Within HSE06 hybrid DFT, GdMnRbTe3 in Cmcm is found to have a theoretical direct band gap of 2.31 eV and a theoretical SOC-corrected band gap of 2.00 eV.
Within r2SCAN+U shifted to the HSE06 gap, Ni2O5S in I41/amd is found to have a refractive index in the long-wavelength limit of 1.80, an electronic contribution to the dielectric constant of 3.25, a 589 nm refractive index of 1.83, a long-wavelength birefringence of 0.007, a birefringence (λ = 589 nm) of 0.003 and an Abbe number of 41.
Within r2SCAN meta-GGA, CoCuGa2 in P4/mmm is found to have a bulk elastic modulus of 149 GPa.
BaGeRh2Sn in I4mm was studied in r2SCAN meta-GGA (remark: metallic, and in good metals electrons carry most of the heat), where its Pugh's ratio B/G equals 1.69, its longitudinal sound velocity equals 3.82 km/s, its transverse elastic wave velocity v_t equals 2.20 km/s, its v_m equals 2.44 km/s, its Θ_D equals 256 K and its minimum lattice thermal conductivity κ_min equals 0.57 W m⁻¹ K⁻¹.